DFT results

r2SCAN meta-GGA run on Ta3V2Ga3 (P63/mcm) finished: heat of formation = -0.33 eV atom⁻¹
r2SCAN meta-GGA run on Na2YMoO4(PO4) (Ibca) finished: rate of change of the band gap with pressure = 7.9 meV/GPa, calculated dE_g/d ln V = -0.50 eV, calculated hydrostatic deformation potential of the lowest direct gap (dE/d ln V) = -0.50 eV, bulk modulus = 63.4 GPa
r2SCAN meta-GGA run on CuNpF6 (I4/m) finished: m_e* in the ab plane = 3.0 m₀
r2SCAN meta-GGA run on BaFeAm2S5 (I4/mcm) finished: volume = 22.9 Å³/atom
r2SCAN+rVV10 run on RbMnUSe3 (Cmcm) finished: heat of formation = -1.41 eV atom⁻¹
r2SCAN meta-GGA run on CaTeF6 (Fm-3m) finished: volume = 20.3 Å³/atom
r2SCAN meta-GGA run on Yb4Mg4Fe3H22 (P-43m) finished: mean Bader atomic volume of ytterbium = 15.4 Å3, mean Bader atomic volume of magnesium = 5.4 Å3, mean Bader atomic volume of iron = 11.1 Å3, mean Bader atomic volume of hydrogen = 7.6 Å3
r2SCAN meta-GGA run on AgAuF (P3m1) finished: interband ε_2 at 3 eV = 6.8, interband ε_2 at 5 eV = 3.6
r2SCAN+rVV10 run on C4H6N3NaO6 (P21/c) finished: m*_h,b = 19 m₀, hole eff. mass (c direction) = 22 m₀
HSE06 hybrid DFT run on mercuric hexafluorosilicate (R-3) finished: calculated band-gap energy = 5.25 eV
r2SCAN+rVV10 run on NaOsH2Br8 (C2/m) finished: m*_h,b = 0.86 m₀, m_h* along a = 1.1 m₀, effective mass of holes along c* = 46 m₀
r2SCAN meta-GGA run on TcAl12 (Im-3) (remark: metallic, and in good metals electrons carry most of the heat) finished: Pugh's ductility index (B/G) = 1.25, longitudinal wave velocity = 7.97 km/s, transverse wave speed c_T = 4.96 km/s, v_m = 5.46 km/s, θ_D = 644 K, amorphous limit of the lattice thermal conductivity = 1.6 W m-1 K-1
r2SCAN+rVV10 shifted to the HSE06 gap run on Tl2SrPaBr8 (P2/m) finished: long-wavelength refractive index = 1.80, optical permittivity ε_opt = 3.24, refractive index at 589 nm = 1.83, long-wavelength birefringence = 0.076, birefringence (λ = 589 nm) = 0.083, Abbe's number = 33
r2SCAN meta-GGA run on TiFeRuAl (F-43m) finished: net spin moment = 0.00 μB/atom
r2SCAN+rVV10 run on K3GdP2 (Ibam) finished: net spin moment = 1.17 μB/atom
r2SCAN meta-GGA run on LaRh (Cmcm) finished: interband ε_2 at 3 eV = 17, interband ε_2 at 5 eV = 8.5